1. ordered WS0.5Se1.5 (P3m1): rev-vdW-DF2 volume 20.2 Å³/atom